Simulation summary

r2SCAN on HSE06 geometries gives a substitutional tantalum atom (Ta_Si) in diamond cubic Si (charge 0, spin 1/2, about D2d symmetry, nucleus: Si with 4 Si at 2.35 to 2.36 Å, 3.88 Å from the atom with the most spin, mean of 4 alike) a site spin magnetisation (Voronoi-cell integration) of 0.001 electrons.